DFT results

Hg1 Mg3 S2 Se4 Zn2 [P1, No. 1] was studied in r²SCAN, where its ρ_calc equals 4.465 g/cm³, its average nearest-neighbor distance ⟨dNN⟩ equals 2.440 angstrom, its cell parameter a equals 7.088 angstrom, its lattice constant b equals 7.089 angstrom, its c equals 7.116 angstrom and its Mg–neighbour distance averaged over the 4 closest atoms equals 2.533 angstrom. Within r²SCAN, B1 Mg3 N3 [P6_3/m, No. 176] (pressure: 9 GPa) is found to have a dilatation ΔV/V of -5.381 %.